DFT results

Within DFT-HSE06, Zn$_{10}$Ti$_{5}$Zr$_{3}$Hf$_{2}$ (I4mm, #107) (remark: doubtful: it includes the strain energy of another functional's geometry) is found to have an E$_{mix}$ (ref. HfZr$_{4}$Zn$_{5}$ and HfTi$_{4}$Zn$_{5}$, both P4/mmm) of 10.58 meV per atom.